First-principles data

- Au6CuInSn8 (space group P-3m1), neutral Au interstitial, 48-atom cell, from the pure elements: optB88-vdW (remark: doubtful: it includes the strain energy of another functional's geometry) energy of formation -0.4 eV
- Na2PbMnCl6 (space group R3, No. 146): DFT-r2SCAN calculated largest eigenvalue gap in the neighborhood of the Fermi level 3.296 eV, calculated energy separation between the highest filled and lowest empty states 3.296 eV
- TaRhAl2 (space group P4/mmm, No. 123): TPSS electronic density of states near the Fermi level (within about 0.4 eV) 0.334 states/eV per atom
- CuSnSbSe3 (space group P2_1/m, No. 11), neutral Sb-on-Se antisite (Sb_Se) (next to 3 Cu), 24-atom cell, chemical potentials of the pure elements: rev-vdW-DF2 (remark: doubtful: it includes the strain energy of another functional's geometry) energy of formation 1.2 eV
- CaY2SnN (space group P4/mmm, No. 123), neutral interstitial B (B_i), cell size N_atoms = 30: DFT-HSE06 electronic density of states near the Fermi level (within about 0.4 eV) 0.271 states/eV per atom
- Fe3Ga, (10-10) film, about 13 Å thick, with Ni for the outermost Fe: BEEF-vdW electronic density of states near the Fermi level (within about 0.2 eV) 0.751 states/eV per atom, spin polarization ratio near the Fermi energy -44.71 %, largest atomic spin magnetic moment 2.384 μ_B
- BaSnCuSe3 (space group P2_1/m, No. 11), (010) facet, t_film = 8.3 Å: v2-sregTM electron affinity 3.4 eV
- YAu2 (space group I4/mmm, No. 139), (001) facet, t_film = 4.5 Å: DFT-r2SCAN electronic density of states near the Fermi level (within about 0.2 eV) 0.649 states/eV per atom
- Sc5InAl2 (space group I4/mcm), neutral In-on-Sc antisite (12-fold site), 32-atom cell: DFT-r2SCAN electronic density of states near the Fermi level (within about 0.4 eV) 0.907 states/eV per atom
- Rh3Cu (space group R-3m, No. 166), (11-20) facet, t_film = 13.3 Å: DFT-r2SCAN electron work function 4.6 eV
- TiAg3Zn12 (space group P4/mmm, No. 123), Au substituting for Ag (Au_Ag) (site 1 of 2), substitution level 1/6: SG4 electronic density of states near the Fermi level (within about 0.4 eV) 0.306 states/eV per atom
- CsCaBr3 (space group Cmcm), (110) surface, 12.4 Å film: DFT-PBEsol electron affinity 2.2 eV
- ordered Sc5Sn0.5Si0.5Se4 (space group P4/m, No. 83): OFR2 calculated band gap 0.0 eV
- LaAg2Al2 (space group I4/mmm, No. 139): r2SCAN+D3(BJ)-ATM+SOC electronic density of states near the Fermi level (within about 0.4 eV) 0.577 states/eV per atom
- BaMgZr2O6 (space group I-42m, No. 121): DFT-r2SCAN CBM effective mass 1.02 mₑ
- Co2Hf3Ge4 (space group C2/m, No. 12), (010) facet, t_film = 6.0 Å: DFT-HSE06 calculated band gap 0.0 eV
- ordered Nb2BSn0.5Ge0.5 (space group P-6m2, No. 187), (11-20) facet, t_film = 8.2 Å: BEEF-vdW calculated band gap 0.0 eV
- K5H4F (space group Immm): DFT-PBEsol (remark: without LO-TO splitting) top zone-centre optical mode 763 cm-1
- YAlGe2O7 (space group C2, No. 5), neutral missing Ge atom (V_Ge), cell size N_atoms = 33: r2SCANh (remark: doubtful: a hybrid seldom loses a moment, so this one has probably kept a false state from its start) calculated largest eigenvalue gap in the neighborhood of the Fermi level 2.086 eV, calculated energy separation between the highest filled and lowest empty states 1.302 eV, net μ_spin per cell 0.000 μ_B, largest atomic spin magnetic moment 0.708 μ_B
- ordered Hg0.25Zn0.75S (space group Pm, No. 6), As substituting for S (As_S) (site 3 of 4), substitution level 1/16: DFT-r2SCAN unit cell dimension a 6.450 Å, b-axis length 3.871 Å, cell parameter along the c axis 6.789 Å, average of the 4 shortest interatomic distances from the doping site 2.401 Å, ΔV/V (per-atom volumes) 0.726 %
- ordered Hf0.25Ti0.75TaCr (space group P2/m, No. 10): DFT-PBEsol bulk modulus 191 GPa
- ordered In0.25Ga0.75Se (space group P2/m, No. 10): rVV10 (remark: without LO-TO splitting) top zone-centre optical mode 273 cm-1
- BaPbCl4 (space group P4/mmm, No. 123): optB88-vdW (remark: without LO-TO splitting) top zone-centre optical mode 203 cm-1
- Au14CuGe (space group Amm2, No. 38), neutral Ge-on-Au antisite (Ge_Au) (site 4 of 7), 32-atom cell, chemical potentials of the pure elements: DFT (LDA) (remark: doubtful: it includes the strain energy of another functional's geometry) energy of formation 0.1 eV